DFT results

[DFT (PBEsol)] L21 FeCo₂Ge, Ir incorporated on the Co sublattice (IrCo), 1 in 16: DOS within ~0.4 eV of EF = 1.105 states/eV per atom, spin polarization P close to the Fermi level = -66.61 %, net magnetic moment of the simulation cell (spin only) = 42.37 μB, largest local magnetic moment (spin contribution) = 2.786 μB
[HSEsol] Ba2TaRuO6 (Cmmm), Cl substituting for O (next to 2 Ru), 1 in 18: DOS within ~0.4 eV of EF = 0.005 states/eV per atom, net magnetic moment of the simulation cell (spin only) = 2 μB, largest local magnetic moment (spin contribution) = 0.931 μB
[hybrid DFT (HSE06)] CaRh₆As₄ (P-6m2): DOS within ~0.4 eV of EF = 0.355 states/eV per atom
[DFT (PBEsol)] Cs₂NaTiF₆ (Fm-3m): DOS within ~0.4 eV of EF = 0.420 states/eV per atom, spin polarization P close to the Fermi level = 99.63 %, largest local magnetic moment (spin contribution) = 0.765 μB
[rev-vdW-DF2] Sn2SiGe2 (Cm), P substituting for Ge (next to 1 Ge, 1 Si and 2 Sn), 25% P: DOS within ~0.4 eV of EF = 0.266 states/eV per atom
[DFT (PBEsol)] ordered YAs₀.₂₅Sb₀.₇₅ (Cmmm): DOS within ~0.4 eV of EF = 0.167 states/eV per atom
[vdW-DF2] TiRhCoIn (I-4m2), Mn substituting for Co, 1 in 8: DOS within ~0.4 eV of EF = 0.614 states/eV per atom, spin polarization P close to the Fermi level = 1.11 %, net magnetic moment of the simulation cell (spin only) = 1.068 μB, largest local magnetic moment (spin contribution) = 0.922 μB
[optB86b-vdW] Pd₃AgCu₂ (P4/mmm), neutral H interstitial defect (Hᵢ), 24-atom cell: DOS within ~0.4 eV of EF = 0.874 states/eV per atom
[DFT (r2SCAN)] Ti₂IrSi₂ (C2/m), Ru incorporated on the Ir sublattice (RuIr), 1 in 6: DOS within ~0.4 eV of EF = 0.595 states/eV per atom
[optB88-vdW] Sr₂Au₄AlSn₃ (P-4m2), Ba incorporated on the Sr sublattice (BaSr), 1 in 6: DOS within ~0.4 eV of EF = 0.421 states/eV per atom
[DFT (r2SCAN)] LaCo₄B (P6/mmm): DOS within ~0.4 eV of EF = 0.864 states/eV per atom, spin polarization P close to the Fermi level = -62.55 %, largest local magnetic moment (spin contribution) = 1.863 μB
[DFT (r2SCAN)] Ca₂Pt₄Zn₃Sn (P-4m2), neutral Zn vacancy (VZn) (8-fold site), 30-atom cell: DOS within ~0.4 eV of EF = 0.334 states/eV per atom
[DFT (LDA)] 1T-platinum ditelluride: DOS within ~0.4 eV of EF = 0.404 states/eV per atom
[WC] PdPtSb2 (P-3m1), neutral H interstitial, 36-atom cell: DOS within ~0.4 eV of EF = 0.488 states/eV per atom
[optPBE-vdW] La₃In₄Ge (I4/mcm), neutral Ge vacancy (VGe), 32-atom cell: DOS within ~0.4 eV of EF = 0.678 states/eV per atom
[hybrid DFT (HSE06)] PtPdSi (Pnma), Ni substituting for Pd, 1 in 8: DOS within ~0.4 eV of EF = 0.143 states/eV per atom
[HSE12] ordered Hf₀.₁₂₅Zr₀.₈₇₅N (C2/m), Se incorporated on the N sublattice (SeN) (site 4 of 4), 1 in 24: DOS within ~0.4 eV of EF = 0.271 states/eV per atom
[vdW-DF3-opt2] Ba₄In₂O (I4₁/amd): DOS within ~0.4 eV of EF = 0.407 states/eV per atom
[DFT (r2SCAN)] VPt₃ (Pm-3m), Rh incorporated on the Pt sublattice (Rh_Pt), 1 in 24 (remark: doubtful): DOS within ~0.4 eV of EF = 0.874 states/eV per atom, spin polarization P close to the Fermi level = 60.79 %, net magnetic moment of the simulation cell (spin only) = 9.547 μB, largest local magnetic moment (spin contribution) = 1.768 μB
[BEEF-vdW] Y₂Pt₃CuGa₄ (P-4m2), neutral Cu-on-Pt antisite defect (CuPt) (5-fold site), 30-atom cell: DOS within ~0.4 eV of EF = 0.529 states/eV per atom
[DFT (r2SCAN)] GdAl₂Si₂ (P-3m1): DOS within ~0.4 eV of EF = 0.318 states/eV per atom, spin polarization P close to the Fermi level = 0.44 %, largest local magnetic moment (spin contribution) = 6.846 μB
[MS-B86bl] NbW₂Mo (Fm-3m): DOS within ~0.4 eV of EF = 0.431 states/eV per atom
[DFT (r2SCAN)] Zr6PtSb2 (P31m), Pb substituting for Sb, 1 in 12: DOS within ~0.4 eV of EF = 0.678 states/eV per atom
[hybrid DFT (HSE06)] Ag₂GaS₃ (Cc), P incorporated on the S sublattice (PS) (site 3 of 3), 1 in 24: DOS within ~0.4 eV of EF = 0.430 states/eV per atom